Computed values

crystal & theory & remark & log10 of the backward rate constant in s⁻¹ (300 °C, per site at unit coverages) \\
\hline
the reaction Mo(PF2)2* → Mo(PF2)* + PF2* on Mo(110) & harmonic transition-state theory on rev-vdW-DF2 & this method missed its lab check on barriers; only an estimate, as no saddle converged; a reactant or product has no intact minimum & 8.5 \\